Computed values

| Compound | Symmetry | System | Method | γ_surf [J m-2] |
|---|---|---|---|---|
| Cu2HgSiS2Se2 | Fmm2 | (110) surface, 5.6 Å film | r²SCAN | 0.33 |